First-principles data

crystal	space group	system	functional	calculated energy gap [eV]
cubic TmCu2In	Fm-3m	-	PBE	0.00
tetragonal Pb2HfTiO6	I4/m	-2.25% (001) biaxial strain, out-of-plane dimension fixed	PW91	2.16
tetragonal ScInAlN3	I4mm	-	GW (G₀W₀@PBEsol)	1.97
rhombohedral Li2TaNbO6	R-3	ε_biax = -2.4% in the (0001) plane	PBEsol	2.90